Computed values

At the r2SCAN meta-GGA level, BaCu2Sn [R-3m] shows a resistivity times mean free path along worst axis of 43.6 ×10⁻¹⁶ Ω m².